Simulation summary

Q: What does r2SCAN+rVV10 shifted to the HSE06 gap give for C4H7K3O12P2 (P-1)?
A: The real part of the refractive index at 589 nm with the electric field 43° off the a axis is 1.47, the 589 nm refractive index for polarization 43° off the c-axis is 1.55 and the 589 nm refractive index for polarization 56° off the c-axis is 1.57.